{"compound": "gaseous InH2(OiPr)", "system": "name: dihydrido(isopropoxo)indium", "method": "ωB97M-V//ωB97X-D3(BJ)", "In-centred 5p character of the orbital holding the additional electron in the structurally relaxed anion [%]": 57, "In-centred 5s character of the orbital holding the additional electron in the structurally relaxed anion [%]": 19, "H-centred 1s character of the orbital holding the additional electron in the structurally relaxed anion [%]": 12, "O-centred 2p character of the orbital holding the additional electron in the structurally relaxed anion [%]": 6, "portion of the geometry-optimised anion's extra-electron orbital falling outside the shells occupied in the free atoms [%]": 5, "root-mean-square orbital radius r_rms of the excess electron (relaxed anion) [Å]": 2.1}
{"compound": "amorphous SiOCN with 11% H (modelled as Si40O40N18C10H14)", "system": "one CH4 molecule, at one cell's lowest site, centred 2.6 Å from the nearest atom of the undisturbed glass, closest contact H to H 2.35 Å", "method": "PBE0-D3(BJ) on r²SCAN+rVV10 geometries", "remark": "not checked against measurements; the glass is a bond-switching model", "solution energy E_sol (gas-phase reference, negative = bound) [eV]": -0.39}
{"compound": "polar orthorhombic HfO2 (space group 29) with cation-site Sc at 12.5% and compensating O vacancies on 3.12% of the O sublattice", "system": "stress-free boundary conditions, one quasirandom Hf28Sc4O62 simulation cell, whole-cell polarization switching that swaps polar and spacer layers", "method": "HSE06 on r²SCAN+rVV10 geometries", "calculated energy gap (at the transition state) [eV]": 5.6}
{"compound": "wurtzite GaN", "space_group": "P63mc", "system": "interstitial Fe, charge +1, spin 3/2, about C3v symmetry, nucleus: Ga with 4 N at 1.92 to 2.01 Å and 1 Fe at 2.53 Å, 2.53 Å from the atom with the most spin, mean of 3 alike", "method": "PBEsol on HSE06 geometries", "Voronoi atomic spin population ρ [electrons]": 0.001}
{"compound": "tetragonal WSi2", "space_group": "I4/mmm, tetragonal", "system": "randomly distributed C interstitials, 5.8 defects per 100 lattice sites, static lattice, directionally averaged", "method": "LDA + Kubo-Greenwood on PBEsol geometries", "remark": "not checked against measurements; the true value may be far higher, owing to localization; the host has few or slow carriers, so it may be off severalfold; the interstitials may not be on their most stable site; another site could change it twofold or more", "residual (zero-temperature) resistivity [μΩ cm]": 263, "residual electrical resistivity normalized by defect concentration [μΩ cm per % of sites]": 45}
{"compound": "H adatom on free-standing monolayer SnS (puckered)", "method": "r²SCAN+rVV10", "remark": "not checked against measurements", "uncharged-defect formation energy (μ from H2 gas) [eV]": 1.29}
{"compound": "incoming F atom adsorbed on Rh(111) with 4.0 I per nm² already on the surface", "system": "in-plane cell area 1.01 nm²", "method": "rev-vdW-DF2", "Bader net charge Q_ads [e]": -0.64, "adsorbate-induced work function change [eV]": 0.22, "ω_max of the adsorbate (harmonic) [cm-1]": 418}
{"compound": "one Pd atom on free-standing single-layer 1T-PtSe2 with one Pt atom removed", "method": "HSE06+rVV10 on r²SCAN+rVV10 geometries", "remark": "not checked against measurements; may not be converged; a trap on the path costs more to leave; the highest hop lies on one face, not in the crossing", "permeation barrier through the sheet from the upper side, relative to the adsorption site where the atom lands [eV]": 0.19, "through-layer migration barrier for an atom landing on the lower face, relative to its landing site [eV]": 1.94}
{"compound": "dehydrated amorphous SiO2 surface exposing strained silicon atoms and bearing 1.4 free OH groups per square nanometer", "system": "O atom (bonded to C, and to Si of the surface) of intact adsorbed HCOOH, θ = 0.69 nm⁻²", "method": "r²SCAN on r²SCAN+rVV10 geometries", "remark": "one small patch, and a learned potential made the glass; the surface is metastable, as it has a lower form; at best metastable, as a reacted form is lower; less sure, as electrons probably drifted into a level that the hole pulls down", "final-state Bader charge of O, including the core-hole charge [e]": -0.75, "increase in the adsorbate's Bader electron population with the core hole (an overestimate of the charge transfer)": 0.23}
{"compound": "reaction Mo(N(CH3)2)4(g) + Si2H6(g) → MoSi2(s) + 4 CH3NCH2(g) + 5 H2(g)", "method": "CCSD(T) with measured sublimation enthalpies and rev-vdW-DF2's formation energy of the solid", "reaction enthalpy at 298 K [eV]": -0.19}
{"compound": "clean (110) surface of tungsten", "system": "inhibitor layer of 1,2,4-triazole (bound by triazole → C2H3N3*), A = 1.48 nm² per cell", "method": "r²SCAN+rVV10", "remark": "this method missed its lab check on layers' densities and losses; sensitive to the site", "saturation coverage, until sites run out or further molecules gain over 2.5 eV less than the first [molecules per nm²]": 2.7}
{"compound": "β-Si3N4", "space_group": "P63/m", "system": "interstitial N, net spin 1 μB at charge -2 and 0 μB at charge -3, in a metastable form at charge -2", "method": "HISS", "remark": "one charge is never the lowest (negative U); an unsure charge correction; such values missed their lab check", "Eem for electron capture at q = -2 (vertical, if radiative) [eV]": 2.98, "vertical optical ionization energy, electron to the conduction band, initial charge state -3 [eV]": 5.05, "vertical optical emission energy, defect to valence band, charge -3 before capture [eV]": 1.58, "E_opt (vertical), hole photoionization to the valence band from charge -2 [eV]": 3.64}
{"compound": "bare Cu(111)", "system": "ordered monolayer of the phosphonic acid C12H24F3O3P (R-PO(OH)2 → RPO3H* + ½ H2, R = 12,12,12-trifluorododecyl), 3.64 molecules per nm², 1 per cell", "method": "optB88-vdW on rev-vdW-DF2 geometries", "remark": "not checked against measurements; noisy by about 0.05 eV", "Φ_bare [eV]": 5.08}
{"compound": "Si", "system": "Se_Si–V_Si pair, charge +1, spin 1/2, about Cs symmetry, nucleus: Si with 4 Si at 2.35 to 2.36 Å, 3.83 Å from the atom with the most spin, mean of 2 alike", "method": "PBEsol on HSE06 geometries", "remark": "the isotropic part lacks core polarization", "isotropic hyperfine constant a(²⁹Si) [MHz]": -24.1, "²⁹Si dipolar hyperfine coupling T (A∥ = a_iso + 2T) [MHz]": -4.22}
{"compound": "amorphous In-Ga-Zn-O (In:Ga:Zn = 1:1:2)", "system": "Ga atom (bonded to 6 O; 3.61 Å from the defect) at an O vacancy (charge +2; the missing O was bonded to 1 In, 1 Ga and 2 Zn; nearest metals Zn at 2.4 Å, In at 2.4 Å, Zn at 2.6 Å, Ga at 2.8 Å and Ga at 3.6 Å)", "method": "r²SCAN", "remark": "such values missed their lab check; a learned potential made the glass; includes a lasting rearrangement of the glass", "C_Q (e²qQ/h) of ⁷¹Ga [MHz]": 14.0, "quadrupole asymmetry parameter η": 0.88}
{"compound": "Mg at the coincidence interface of Mo(110) with Ti-terminated TiN(111)", "system": "one solute atom per 0.98 nm², matched at 14:13 surface cells, rotated by 0.8°, TiN strained by 0.2% and -2.7%", "method": "r²SCAN", "remark": "not checked against measurements; an idealized interface, with no sites tried inside the TiN", "solute binding energy at the most stable site relative to a substitutional site in bulk Mo, negative if bound [eV]": -0.04}
{"compound": "InGaZnO4 (amorphous)", "system": "In atom (neighbours O at 2.05, 2.08, 2.09, 2.11 and 2.30 Å; nearest metal Zn at 3.06 Å; 4.64 Å from the defect) at an O vacancy (charge +1; the missing O was bonded to 2 In, 1 Ga and 1 Zn; nearest metals In at 1.8 Å, In at 2.1 Å, Ga at 2.1 Å, Zn at 2.7 Å and In at 3.1 Å)", "method": "LAK on r²SCAN geometries", "remark": "a learned potential made the glass", "atomic s spin population ρs in the PAW sphere [electrons]": 0.005, "p spin population ρp inside the atom's PAW sphere [electrons]": 0.006, "on-site d spin population (PAW sphere) [electrons]": 0.002}
{"compound": "gaseous RuF3(NH2)", "system": "name: amidotrifluororuthenium", "method": "CCSD(T)//ωB97X-D3(BJ)", "remark": "not checked against measurements; a ground state's spin is unsure", "first vertical ionization energy [eV]": 10.41, "adiabatic IP [eV]": 9.63, "vertical electron affinity EA_v [eV]": 3.40, "adiabatic electron affinity (AEA) [eV]": 3.56}
{"compound": "ion-pair process e⁻ + CHF2OCH3(g) → CHF2⁻(g) + OCH3⁺(g, rearranged) + e⁻", "system": "parent molecule: difluoromethyl methyl ether", "method": "B2GP-PLYP-D3(BJ)//ωB97X-D3(BJ)", "remark": "not checked against measurements", "thermodynamic threshold energy at 0 K [eV]": 10.79}
{"compound": "atomic F adsorbed on fluorinated bixbyite In2O3(111), with 10.1 F per nm²", "system": "θ = 0.56 nm⁻²", "method": "HSE06-D3//r²SCAN+rVV10", "remark": "not checked against measurements; the gap nearly closes, so it's sensitive to the cell and method; one of several forms of this termination; a bond of the surface opens", "E_ads (negative for stable adsorption) [eV]": -1.33, "E_ads (vs. ½ F2) [eV]": -0.55}
{"compound": "AlN", "space_group": "P63mc", "system": "wurtzite structure, under a constant hydrostatic tension of 2 GPa, in tension along [2-1-10], other stresses relaxed, stress and strain counted from the hydrostatic state", "method": "GGA-PBEsol", "Cauchy stress at 1% tensile strain [GPa]": 3.06, "Cauchy stress at 2.5% tensile strain [GPa]": 7.37, "Cauchy stress at 5% tensile strain [GPa]": 13.9, "Cauchy stress at 7.5% tensile strain [GPa]": 19.5, "Cauchy stress at 10% tensile strain [GPa]": 24.4, "Cauchy stress at 12.5% tensile strain [GPa]": 28.4}
{"compound": "LaCl3 (10-10) surface", "system": "reaction La* + 3 Cl* + THF(g) → La vacancy + LaCl3(THF)(g) at a top La atom (originally bonded to 8 Cl), surface area of 1.96 nm² per cell", "method": "rev-vdW-DF2//r²SCAN+rVV10", "remark": "not checked against measurements", "overall reaction energy per atom removed [eV]": 3.24}
{"compound": "sphalerite-structure AlN:(Mg,Ta) with 16.7 at.% Mg and 8.33 at.% Ta relative to all cations", "system": "fully relaxed, single Al36Mg8Ta4N48 SQS", "method": "r²SCAN+rVV10", "N effective coordination number": 3.8, "mean bond distance of N to its bonded neighbours [Å]": 1.917}
{"compound": "anatase TiO2", "system": "(100) film at -2% biaxial strain, space group Imma", "method": "HSE06 on r²SCAN+rVV10 geometries", "remark": "not checked against measurements", "calculated energy gap [eV]": 3.7}
{"compound": "SiI* → I* + Si* on Si-terminated IrSi(011) (b < a < c setting)", "method": "RPBE//rev-vdW-DF2", "remark": "not checked against measurements; an adsorbate has partly split", "reaction energy with each species adsorbed separately [eV]": -0.33}
{"compound": "BaZrO3 perovskite", "system": "(110) film at -2% biaxial strain, space group Imma, pseudocubic axes a ≤ b, single domain at 0 K and fixed strain", "method": "LDA", "remark": "not checked against measurements", "static relative permittivity εr (lowest principal value)": 34.1, "middle eigenvalue of the static dielectric tensor": 40.9, "largest principal component of the total (electronic + ionic) static dielectric tensor": 47.4}
{"compound": "gas-phase ion-pair formation e⁻ + Te(SiMe3)Cl → Te(SiMe3)⁺ + Cl⁻ + e⁻", "method": "PBE0-D3(BJ)//ωB97X-D3(BJ)", "remark": "not checked against measurements", "thermodynamic threshold energy at 0 K [eV]": 6.99}
{"compound": "OH-terminated a-WO3 (4.1 OH/nm²) as a model for tungsten native oxide", "system": "reaction Ru(tmm)(CO)3 → C7H5O3Ru* + H* (by C-H scission; Ru(tmm)(CO)3 = tricarbonyl(trimethylenemethane)ruthenium), 10 Pa gas pressure, 1.46 nm² cell", "method": "transition-state theory on HSE06-D3(BJ)//r²SCAN+rVV10", "remark": "r2SCAN+rVV10 missed its lab check on sticking probabilities; one patch of a glass that a learned potential made; with estimated vibrations", "base-10 logarithm of the unimolecular rate constant from the adsorbed state in s⁻¹ at 250 °C": -4.2}
{"compound": "substitutional Mo on the S site of freestanding single-layer Janus MoSSe (2H phase)", "method": "HSE06", "remark": "such values missed their lab check", "(+/0) donor level above the valence band [eV]": 0.53, "(+/0) donor level below the conduction band [eV]": 1.57, "vacuum-aligned ε(+1/0) [eV]": -5.54, "(0/-) acceptor level above the valence band [eV]": 1.50, "(0/-) acceptor level below the conduction band [eV]": 0.61, "vacuum-aligned ε(0/-1) [eV]": -4.57}
{"compound": "gas-phase reaction Ta(NMe2)2 → Ta(NMe2) + NMe2", "method": "a collision-limit estimate on ωB97M-V//PBE0-D3(BJ)", "remark": "not checked against measurements", "log10 of the upper-bound first-order rate constant (s⁻¹) in the high-pressure limit at 200 °C": -23.3, "log10 of the upper-bound first-order rate constant (s⁻¹) in the high-pressure limit at 300 °C": -15.8, "log10 of the upper-bound first-order rate constant (s⁻¹) in the high-pressure limit at 400 °C": -10.5}
{"compound": "amorphous MgSiO3", "system": "reaction Si-O + H2O → Si-OH + H-O of one molecule with one Si-O bond, at one 1.62 Å bond picked as typical, with the attacked Si bonded to 4 O, and the leaving O to 1 Si and 2 Mg at angles of 98° and 130° to the bond, with the molecule beside it, before it reacts", "method": "r²SCAN+rVV10", "remark": "a learned potential made the glass; other bonds change too", "separation between the Si under attack and the departing O [Å]": 1.60, "distance of the molecule's oxygen atom from the attacked silicon atom [Å]": 4.07, "distance between the attacking molecule's oxygen and the transferring hydrogen [Å]": 0.99, "interatomic distance between the departing O and the migrating H [Å]": 3.18}
{"compound": "monoclinic (P21/c) ZrO2 with uncompensated vacancies on 1.56% of the O sites", "system": "stress-free, Zr32O63 cell", "method": "HSE06", "remark": "not checked against measurements", "εr^S (static, mean)": 19.2, "one third of the trace of the optical dielectric tensor": 4.67, "minimum principal static dielectric constant (clamped, constant strain)": 16.1, "intermediate principal static dielectric constant at constant strain": 19.8, "largest principal static dielectric constant at fixed strain": 21.6}